According to r²SCAN+rVV10, AgGa₃(NO₂)₄(NO₃)₁₆ (P1) (remark: the magnetic order is undecided) has a net magnetization of 0.03 Bohr magnetons per atom.
According to r²SCAN+rVV10, CuHgInTe₃ (C222₁) has an atomic volume of 31.4 Å³/atom.
According to r²SCANh, Li₂Nb₄O₁₁ (C2/c) has a calculated band gap of 3.96 eV.
At the r²SCAN+rVV10 level, Ba₂Ca₃Mg₂ (I4/mmm) shows a ΔE_f of -0.03 eV/atom.
According to r²SCAN+rVV10, the (0001) surface of TlBi2Se4 (R-3m) has an electron work function of 5.79 eV.
At the r²SCAN level, MgTi₃Ni₄ (R3̄m) shows a density of 6.20 g cm⁻³, a decomposition energy (negative if stable) of 45 meV/atom, a cohesive energy (E_coh) of 4.62 eV/atom and a DOS at E_F of 0.75 per eV per atom.
At the r²SCAN level, AgAu₅Al (P4/mmm) shows a shear modulus μ of 23 GPa and an elastic modulus (E) of 66 GPa.
According to r²SCAN, Ba₄Sr₂B₃₆NH (Cm) (spin polarization neglected) has a density of 3.93 g cm⁻³, a cohesive energy (E_coh) of 5.96 eV/atom and a DOS at E_F of 0.004 per eV per atom.
At the r²SCAN level, lithium dysprosium double tungstate (P2/c) shows a density of 7.60 g cm⁻³ and a decomposition energy (negative if stable) of -16 meV/atom.
According to r²SCAN+rVV10, beta-NaFeO2-type LGSe (010) has an ionisation energy of 6.30 eV.
According to r²SCAN, CaLaAl (112̄4) (P6₃/mmc) has a surface energy σ of 0.94 J/m².
At the r²SCAN level, ZrFe2SiC (Cmcm) shows a shear modulus μ of 86 GPa and an elastic modulus (E) of 221 GPa.